First-principles data

Task: estimate the SevenNet-0 (machine-learned potential) result for MgZnO2 [P3m1].
Answer: cell volume per atom 12.3 Å³/atom

Q: What does vdW-DF-cx give for CsRbH2Cl4 [I422]?
A: The cell volume per atom is 27.7 Å³/atom.

Task: estimate the hybrid DFT (HSE06) result for MgHgGa2Al2S6Se2 [P1].
Answer: theoretical band gap 2.87 eV

Task: estimate the hybrid DFT (HSE06) result for Zn at the Al position (next to 6 Al, 2 Cu and 4 W) in W2RuCuAl4 [Pmm2] (1 in 16) (remark: doubtful: the cells may differ in a second way, such as a distortion that only some of them made, so their differences needn't come from the stated change).
Answer: DOS within ~0.4 eV of EF 0.342 states/eV per atom

Q: What does hybrid DFT (HSE06) give for TaNbN2 [P3m1]?
A: The heat of formation is -1.23 eV per atom.

Q: What does HSE03 give for neutral interstitial H in Au4Cu [C2/m] (30-atom cell)?
A: The DOS within ~0.4 eV of EF is 0.231 states/eV per atom.

Q: What does MS0 give for c-In2O3 (remark: doubtful: it includes the strain energy of another functional's geometry)?
A: The heat of formation is -1.74 eV per atom.
Experiment gives In2O3 (Ia-3) a formation enthalpy of -222.47 kcal/mol, or -1.9294 eV/atom (298 K).

Task: estimate the hybrid DFT (HSE06) result for Ag at the Ir position in YIrAl4Si2 [P4/mmm] (1 in 4) (remark: doubtful: it includes the strain energy of another functional's geometry).
Answer: ΔE_sub 3.94 eV

Q: What does mBEEF give for Pb at the Ag position in Pt2AgB [P21/m] (1 in 8) (remark: doubtful: it includes the strain energy of another functional's geometry)?
A: The ΔE_sub is 0.56 eV.

Q: What does DFT (PBEsol) give for a neutral Zr vacancy in Zr4AlAs [P4/mcc] (24-atom cell)?
A: The DOS within ~0.4 eV of EF is 0.851 states/eV per atom.

Task: estimate the DFT (r2SCAN) result for a neutral Ta vacancy (site 2 of 2) in Zr2Ta3C5 [I4/mmm] (50-atom cell).
Answer: DOS within ~0.4 eV of EF 0.226 states/eV per atom

Task: estimate the PET-OMat-S+D3(BJ) (machine-learned potential) result for Ag2CdSnTeS2Se [Cm].
Answer: bulk modulus K 48 GPa

Task: estimate the HISS result for a neutral native O interstitial in FrHO [Cmc21] (36-atom cell) (remark: doubtful).
Answer: theoretical largest energy gap near the Fermi level 2.842 eV

Q: What does r²SCAN+SOC give for the (100) surface of BaPt2GeBi [P21/m] (14.3 Å film)?
A: The theoretical band gap is 0.00 eV.

Q: What does DFT (r2SCAN) give for a (001)-oriented surface of triclinic IrTe2 (8.5 Å film)?
A: The mean nearest-neighbor separation is 2.598 angstrom, the film thickness measured between the outermost atomic centers is 6.263 angstrom and the min. internuclear distance is 2.540 angstrom.

Task: estimate the HISS result for a neutral Ru-on-Ti antisite (site 1 of 3) in Ti5TaRu6 [Immm] (24-atom cell).
Answer: DOS within ~0.4 eV of EF 0.266 states/eV per atom